DFT results

Within r2SCAN+U, trigonal MnZn2Rb3F9 (space group P-3m1, No. 164) is found to have an electrons per atom (filled shells, Rb 4p) of 6.0, a band centre from the valence band top (filled shells, Rb 4p) of -9.17 eV, an electrons per atom (filled shells, Zn 3d) of 10, a band centre from the valence band top (filled shells, Zn 3d) of -4.68 eV, an electrons per atom (filled shells, Mn 3d) of 5.1 and a band centre from the valence band top (filled shells, Mn 3d) of -1.81 eV.
monoclinic Fe2(OH)3Cl (ferrous hydroxychloride) (space group P2_1/c, No. 14) was studied in r2SCAN+U, where its electrons per atom (filled shells, Cl 3p) equals 5.6 and its band centre from the valence band top (filled shells, Cl 3p) equals -3.63 eV.
C13H14N6O6 (space group P-1) was studied in r2SCAN+rVV10, where its electrons per atom (filled shells, C 2p) equals 2.4, its band centre from the valence band top (filled shells, C 2p) equals -5.60 eV, its electrons per atom (filled shells, H 1s) equals 0.6, its band centre from the valence band top (filled shells, H 1s) equals -5.91 eV, its electrons per atom (filled shells, O 2p) equals 4.6 and its band centre from the valence band top (filled shells, O 2p) equals -3.76 eV.
triclinic C13H11CuN3O2S (space group P-1, No. 2) was studied in r2SCAN+rVV10, where its electrons per atom (filled shells, Cu 3d) equals 9.2, its band centre from the valence band top (filled shells, Cu 3d) equals -2.00 eV, its electrons per atom (filled shells, C 2p) equals 2.7, its band centre from the valence band top (filled shells, C 2p) equals -5.32 eV, its electrons per atom (filled shells, O 2p) equals 5.1 and its band centre from the valence band top (filled shells, O 2p) equals -3.72 eV.